Sr2Se3 (P-1)
functional: HSE06
computed least direct gap: 1.89 eV

Ti3O3N2 (Cmcm)
functional: HSE06
computed least direct gap: 2.90 eV
density: 4.03 g/cm³
energy above competing phases: 13 meV/atom